Calculated properties

crystal	case	method	remark	result
α-cristobalite SiO2(101) slab bearing 4.9 single silanols (≡Si-OH) per square nanometer of surface	those unreacted O-H bonds that were held in place (7 per cell) around the step O-MoCl4* + NH3 → O-MoCl3(NH2)* + HCl (earlier: MoCl5 binds at O-H and loses Cl as HCl), 1.6 nm² supercell	finite-field PBEsol	not checked against measurements; each bond is taken as a local mode	total integrated IR intensity of their stretching bands before the step (out-of-plane polarization) 323 km/mol
clean m-HfO2(001)	C atom (in C5HF6O2; bonded to 3 F and C; C-F 1.34 to 1.35 Å, C-C 1.51 Å) of reacted hexafluoroacetylacetone (enol) (split into C5HF6O2 (on Hf and O) and H (on O)), coverage = 0.95/nm2	HSE06 ΔSCF on r2SCAN+rVV10 geometries	not checked against measurements; the surface is metastable, as it has a lower form; other products may be lower	chemical shift of the carbon 1s binding energy relative to carbon bound to 3 F and C in Hhfac vapour, with its heavy neighbours 1.34, 1.34, 1.34 and 1.52 Å away -2.13 eV